At the r2SCAN level, an O atom (bonded to 2 In and 1 Zn; 3.90 Å from the defect) at an O vacancy (charge 0; the missing O was bonded to 4 In; nearest metals In at 1.8 Å, In at 1.9 Å, In at 1.9 Å, In at 3.6 Å and In at 3.7 Å) in amorphous In-Ga-Zn oxide (In:Ga:Zn = 5:1:3) (remark: not checked against measurements; a learned potential made the glass; with the core hole its sign may differ) shows an O 1s XPS binding energy shift (initial-state approximation) referenced to the mean of all O sites in the defect-free film of -0.64 eV and an initial-state ΔBE(O 1s) vs. the same atom without the defect of 0.04 eV. According to r2SCAN, an O atom (neighbours Zn at 1.91 Å (which has 3 O), Zn at 2.07 Å (4 O), Zn at 2.14 Å (4 O), In at 2.14 Å (5 O); 2.35 Å from the defect) at an O vacancy (charge +2; the missing O was bonded to 1 In and 3 Zn; nearest metals Zn at 1.7 Å, Zn at 1.9 Å, Zn at 2.5 Å, In at 2.7 Å and Zn at 3.3 Å) in amorphous In-Zn-O with In:Zn = 1:5 (remark: not checked against measurements; a learned potential made the glass; includes a lasting rearrangement of the glass; without the cell's charged background, about 0.2 eV higher per unit of positive charge; with the core hole its sign may differ) has an O 1s XPS binding energy shift (initial-state approximation) referenced to the mean of all O sites in the defect-free film of 0.86 eV and an initial-state ΔBE(O 1s) vs. the same atom without the defect of 1.02 eV.